Calculated properties

1. Bi2Sb2STe5 in P2/m, sheet, 1 layer: HSE06+D3 energy of cleavage 0.2 J/m²
2. rhombohedral CdHgSeTe in R3m: HSE06 calculated E_LUMO − E_HOMO 0.128 eV
3. tetragonal CdZn2STe2 in I-4m2, (100) surface plane, 4.2-Å-thick slab: PBEsol calculated direct band gap 1.544 eV
4. monoclinic InGa3N2As2 in Cm, (010) surface plane, 9.0-Å-thick slab: HSE06 calculated Eg 0.4 eV